DFT results

Compound & Symmetry & Case & Theory & Calculated band gap [eV] \\
\hline
InScN$_2$ & P3m1, no. 156 & external pressure of 3 GPa & DFT-HSE06 & 2.61 \\
MgCdSnGeO6 & R3 & +3% biaxial strain in the (0001) plane & PW91 & 1.40 \\